Crystal; Space group; Case; Functional; Result; measured
orthorhombic Sn2Cu2PdAg3; Amm2; -; SevenNet-0 (machine-learned potential); heat of formation -0.07 eV/atom; -
zhangpeishanite (BaFCl); -; [001]–[110] shear strain: +1.2%; HLE16; "direction-averaged optical dielectric constant 2.464; polarization-averaged long-wavelength refractive index 1.570"; unstrained BaFCl (tetragonal, P4/nmm): refractive index = 1.64 (single value)
monoclinic FeCo2; C2/c; -; SevenNet-0 (machine-learned potential); V/N 11.1 Å3/atom; -
cubic In2MgCa; Fm-3m; -; optPBE-vdW; heat of formation -0.33 eV/atom; -